Calculated properties

Within DFT (PBEsol), a sheet of PtSe2 (-0.5% uniaxial strain in its plane, at right angles to a shortest lattice vector) is found to have a lowest optical phonon frequency at Γ (imaginary shown as negative) of 177.7 1/cm. LiO (P-62m) was studied in DFT (PBEsol), where its lowest optical phonon frequency at Γ (imaginary shown as negative) equals 110.1 1/cm, its ε_∞ (isotropic average) equals 2.916, its n_avg (long-wavelength limit, mean over directions) equals 1.708 and its optical birefringence (extraordinary minus ordinary) equals 0.300. wurtzite MgSe (P63mc) was studied in DFT (PBE), where its lowest optical phonon frequency at Γ (imaginary shown as negative) equals 57.32 1/cm and its ε_∞ (isotropic average) equals 4.635. As measured, MgSe (rock-salt, Fm-3m) has an electronic permittivity of 5.95. 2H-SiC (P63mc) was studied in DFT (PBE), where its lowest optical phonon frequency at Γ (imaginary shown as negative) equals 257.1 1/cm. Within DFT (LDA), wurtzite BP (P63mc) (-1% biaxial strain in the (0001) plane) is found to have a lowest optical phonon frequency at Γ (imaginary shown as negative) of 219.1 1/cm. CrTa₂C₃ (Immm) was studied in SevenNet-0 (machine-learned potential), where its lowest optical phonon frequency at Γ (imaginary shown as negative) equals 82.51 1/cm. TaK₃O₈ (I-42m) (-1.5% biaxial strain in the (001) plane) was studied in DFT (PBEsol), where its lowest optical phonon frequency at Γ (imaginary shown as negative) equals 23.62 1/cm, its ε_∞ (isotropic average) equals 2.763, its n_avg (long-wavelength limit, mean over directions) equals 1.662 and its optical birefringence (extraordinary minus ordinary) equals 0.011. Co₇Mo₃Ta₃ (R3m) was studied in MACE-MPA-0 (machine-learned potential), where its lowest optical phonon frequency at Γ (imaginary shown as negative) equals 64.08 1/cm. KInClBr (P4mm) was studied in MACE-MPA-0 (machine-learned potential), where its lowest optical phonon frequency at Γ (imaginary shown as negative) equals -40.61 1/cm. 1T-HfSe2 (P-3m1) was studied in DFT (LDA), where its lowest optical phonon frequency at Γ (imaginary shown as negative) equals 100.2 1/cm. SnZrSrPbO₆ (P4/mmm) was studied in MACE-MPA-0 (machine-learned potential), where its lowest optical phonon frequency at Γ (imaginary shown as negative) equals -96.92 1/cm. PbHgLi₂ (P6₃/mmc) was studied in DFT (PBEsol) (remark: doubtful: differences from other cells or methods may come from unequal k-meshes, smearings or other settings), where its lowest optical phonon frequency at Γ (imaginary shown as negative) equals -47.35 1/cm.